Cu4GdSi4Zr (space group No. 123) (compare: mixture) was studied in BEEF-vdW against the same mixture relaxed again, where its energy in BEEF-vdW above the mixture of its competing phases equals 17 meV per atom.
The point defect V_{O}^{×} in cubic HfO2 (space group No. 225) (O-rich limit) was studied in r2SCAN meta-GGA, where its formation energy equals 6.44 eV.
Within HSE06 hybrid DFT, BaY2S4 (space group Pnma) is found to have a theoretical least direct gap of 2.68 eV, a theoretical band gap with spin-orbit coupling of 2.67 eV, a density of 4.10 g/cm³ and an energy above competing phases of -64 meV/atom. Experimentally, BaY2S4 (Pnma) has a density of 4.1 g/cm³ (CaFe2O4 type, pycnometry).
Lu2O6W (space group No. 13) was studied in r2SCAN meta-GGA, where its depth of the self-trapped electron's level equals 1.52 eV and its electron self-trapping energy equals 0.64 eV.
Mg5HgO6 (space group C2/m) was studied in G0W0 from r2SCAN, where its theoretical band gap by G0W0 equals 3.93 eV.
Within r2SCAN meta-GGA, Au3CePt2 (011) (space group No. 44) is found to have a surface energy of 1.27 J/m2.
Y5SnSe5 (space group C2/m) was studied in r2SCAN meta-GGA, where its volume equals 27.4 Å³/atom.
Cu2Ni15Y2 (12-32) (space group No. 166) was studied in r2SCAN meta-GGA, where its surface energy equals 2.12 J/m2.
Hf3ScSi4 (001) (space group No. 25) was studied in RPBE, where its adsorption energy of whole N2 in RPBE equals -0.39 eV.
Pd5S2 (100) (space group No. 15) was studied in RPBE, where its work function equals 5.04 eV.
Al2CoHf6 (10-10) (space group No. 189) (without spin polarization) was studied in r2SCAN meta-GGA, where its surface energy equals 2.00 J/m2.
Within G0W0 from r2SCAN (with r2SCAN's spin-orbit coupling added), Cs3SbI (space group C2/m) is found to have a theoretical least direct gap by G0W0 with spin-orbit coupling of 1.57 eV and a theoretical excess of the least direct gap over the band gap by G0W0 with spin-orbit coupling of 0.19 eV.
InPd5Y12 (111) (space group No. 71) was studied in r2SCAN meta-GGA, where its surface energy equals 1.14 J/m2.
GaGeMn (111) (space group No. 129) was studied in RPBE, where its adsorption energy of whole N2 in RPBE equals -0.21 eV.
SSb2Te2 (space group No. 166) was studied in r2SCAN+D4, where its barrier to sliding equals 1.75 meV/Å² and its barrier to sliding, at the harder gap if there are two equals 1.75 meV/Å².
Bi3In3Se8 (space group No. 166) was studied in r2SCAN+rVV10, where its bulk modulus equals 52 GPa.
X1-La2O5Si was studied in r2SCAN+rVV10, where its volume equals 14.4 Å³/atom.
NaPb7Sn8Te16 (space group No. 8) (without spin polarization) was studied in HSEsol, where its theoretical band gap equals 0.00 eV.
Within r2SCAN meta-GGA, the point defect V_{S}^{×} in AsCoS (space group No. 198) is found to have a change of the net moment by a vacancy of 0.00 μB.
Within r2SCAN meta-GGA, GaIrMg2 (space group No. 194) is found to have a density of 7.42 g/cm³, an energy above competing phases of -39 meV/atom, a cohesive energy of 3.85 eV/atom and a states at Fermi level of 0.52 per eV per atom.
Within HSE06+D3, the point defect V_{Se}^{×} in Bi2Se6Sr3 (space group No. 166) is found to have a change of the net moment by a vacancy of 0.00 μB.
C16Ga8OTi24 (space group No. 156) (without spin polarization) was studied in r2SCAN meta-GGA, where its formation energy equals -0.97 eV/atom.
Within r2SCAN meta-GGA, La2Pt4AlSi3 (space group P-4m2) is found to have a shear modulus of 49 GPa and a Young's modulus of 131 GPa.
As4Cd2Ge (space group No. 62) was studied in DD-r2SCANH with spin-orbit coupling, where its excess of the least direct gap over the band gap by DD-r2SCANH equals 0.22 eV.
CCsF3O (space group No. 14) was studied in DD-RSH-CAM with spin-orbit coupling, where its theoretical band gap equals 11.99 eV.
Within r2SCANh, Bi3O36ScTa12 (space group No. 8) is found to have a theoretical band gap of 4.26 eV.
CrCu8S8Se4Sn3 (space group No. 8) was studied in HSE06 hybrid DFT, where its theoretical band gap equals 0.00 eV.
Within r2SCAN meta-GGA, the point defect Si_{i} in D03 CoFe3 (space group No. 225) is found to have a volume that one added Si atom takes up of 20.1 Å³ and a change of the cell's net moment with one Si atom added of -0.03 μB.
Within r2SCAN meta-GGA, InO4V-III (112) is found to have a surface energy of 0.81 J/m2.
Within r2SCAN meta-GGA, chalcopyrite As2GeMg is found to have a binding energy of a hydrogen-like donor of 10.0 meV, an orbital radius of a hydrogen-like donor of 59.4 Å and a static permittivity that screens a point charge of 12.1.
Within r2SCAN+rVV10, Bi2In4S9 (space group P21/m) is found to have a formation energy of -0.67 eV/atom.
Sc3Se2Si (space group No. 15) was studied in r2SCAN meta-GGA, where its density equals 4.33 g/cm³, its energy above competing phases equals -4 meV/atom, its cohesive energy equals 5.18 eV/atom and its states at Fermi level equals 0.32 per eV per atom.